rhombohedral H2HfS (R3m) | r2SCAN+rVV10 | atomic volume 11 Å^3/atom
orthorhombic MgPd2Si (Pnma) | r2SCAN+rVV10 | atomic volume 15 Å^3/atom
monoclinic Ag2In2STe3 (C2) | r2SCAN+rVV10 | atomic volume 31 Å^3/atom
trigonal GaO3Si (P-31m) | r2SCAN0 | atomic volume 11 Å^3/atom
Sc4HfN4 (I4/m) | r2SCAN | atomic volume 13 Å^3/atom
hexagonal CCdMo2 (P63/mmc) | r2SCAN | atomic volume 15 Å^3/atom
orthorhombic PtY3 (Pnma) | r2SCAN | atomic volume 28 Å^3/atom
trigonal BaCdGa4O8 (P-31m) | r2SCANh | atomic volume 13 Å^3/atom
tetragonal BiNi2Sc5 (I4/mcm) | r2SCAN | atomic volume 21 Å^3/atom
hexagonal H3O3Sm (P63/m) | HSE06+D3 | atomic volume 9 Å^3/atom
rhombohedral ordered PbSe0.5S0.5 (R-3m) | r2SCANh | atomic volume 28 Å^3/atom
rhombohedral N2SrTh (R-3m) | r2SCAN | atomic volume 18 Å^3/atom